DFT results

At the r2SCAN+rVV10 level, Ta<sub>2</sub>Cu<sub>3</sub>Tl<sub>3</sub>S<sub>8</sub> [C2] shows a net moment of 0.00 μB per atom.
According to r2SCAN+rVV10, Nb2Te9 [P-1] has an energy of formation of -0.33 eV per atom.
According to Boltzmann equation in r2SCAN+U, MnSrTeO<sub>6</sub> [P312] (remark: without scattering by spins) has a ratio of the best direction's lattice thermal conductivity to the worst's at 300 K by the Boltzmann equation in r2SCAN+U of 2.17, a lattice thermal conductivity in its worst direction at 300 K by the Boltzmann equation in r2SCAN+U of 5.77 W/(m K) and a mean lattice thermal conductivity at 300 K by the Boltzmann equation in r2SCAN+U of 10.28 W/(m K).
At the Boltzmann equation in the hybrid HSE06 level, V<sub>4</sub>Ti<sub>2</sub>O<sub>9</sub> [P-3c1] shows a share of the lattice thermal conductivity that is tunnelling between modes at 300 K by the Boltzmann equation in HSE06 of 5.20 % and a mean width of the phonons, as a share of their frequency, in HSE06 at 300 K of 1.2 %.
At the r2SCAN level, the (301) facet of Ni<sub>4</sub>ScAs<sub>2</sub> [P4<sub>2</sub>/mnm] (spin polarization neglected) shows a work function of 4.32 eV.
At the r2SCAN level, ScLiRb<sub>2</sub>F<sub>6</sub> [Fm-3m] shows a net moment of 0.00 μB per atom.
At the r2SCAN+rVV10 level, Hf5GaSn3 [P63/mcm] shows a plasma frequency along a of 2.36 eV, a plasma frequency along b of 2.36 eV, a plasma frequency along c of 3.85 eV and a highest plasma frequency of any direction of 3.85 eV.
At the r2SCAN+rVV10 level, Sb8Te9 [R-3m] shows a density of 6.37 g/cm³, an energy above competing phases of 3 meV/atom, a cohesive energy of 2.76 eV/atom and a states at Fermi level of 0.01 per eV per atom.
According to Meep, on r2SCAN+U with the gap of HSE06, NiKSbO<sub>4</sub> [C2] has a wire grid's extinction ratio at 193 nm of 13.4 dB and a wire grid's transmittance at 193 nm of 47 %.
According to r2SCAN with the gap of HSE06, with independent particles, Al<sub>3</sub>YN<sub>4</sub> [Cm] has a film's extinction coefficient k at 532 nm of 0.00 and a film's refractive index n at 532 nm of 2.25.
According to r2SCAN+rVV10, Mo<sub>6</sub>NdSe<sub>4</sub>S<sub>4</sub> [R3] (spin polarization neglected) has an energy of formation of -0.96 eV per atom.
According to a model fitted to full electron-phonon transport (PBEsol, on bands fitted to HSE06's, with spin-orbit coupling), PtS<sub>2</sub> [R-3m] has a best power factor with electrons, as a mean over directions, by a model fitted to full matrix elements of 37 μW/(cm K²).
At the r2SCAN level, the (310) facet of C<sub>5</sub>N<sub>4</sub> [I-4] shows a surface energy of 2.13 J/m².
At the PBEsol, with the gap widened to HSE06's level, Be<sub>3</sub>ZnTe<sub>4</sub> [P-43m] (carriers: holes) shows an electronic permittivity with the gap widened to HSE06's of 6.9 and a static permittivity with the gap widened to HSE06's of 8.5.
At the r2SCAN level, Ho<sub>2</sub>O<sub>6</sub>S [C2/c] shows a density of 7.32 g/cm³ and an energy above competing phases of -51 meV/atom.
At the r2SCAN level, VNb<sub>2</sub>TaTe<sub>8</sub> [R3m] (remark: the magnetic order is undecided) shows a net moment of 0.31 μB per atom.
At the HSEsol level, ordered AlSb<sub>0.5</sub>P<sub>0.5</sub> [P-4m2] shows a computed band gap of 1.15 eV.
At the r2SCAN+rVV10 level, the (10-12) facet of Ba<sub>3</sub>SbBO<sub>3</sub> [P6<sub>3</sub>/mmc] shows a surface energy of 0.79 J/m².
According to time-dependent r2SCAN, orthorhombic NiGe [Pnma] has a main peak of electron energy loss by TDDFT of 19.8 eV.
According to r2SCAN0, Hf<sub>2</sub>Y<sub>2</sub>O<sub>7</sub> pyrochlore has an electronic permittivity of 3.80, a lowest optical vibration at Γ of 57 cm⁻¹ and a highest vibration at Γ, with the longitudinal shift of 824 cm⁻¹.
According to r2SCAN, Sn<sub>3</sub>Pd<sub>4</sub>Sr<sub>2</sub> [Cmce] has a density of 8.05 g/cm³, an energy above competing phases of 31 meV/atom, a cohesive energy of 4.02 eV/atom and a states at Fermi level of 0.43 per eV per atom.
At the r2SCAN level, the (100) surface of ZrPtGe [Pnma] shows a surface energy of 2.12 J/m².
At the r2SCAN level, the (102) facet of Hg<sub>6</sub>Ac [P4/mmm] (remark: perhaps lowered by a distortion) shows a surface energy of 0.50 J/m².
At the phonons alone in PBEsol, at 300 K level, rock-salt TaC [Fm-3m] shows a mean free path of electrons at 300 K of 4.8 nm.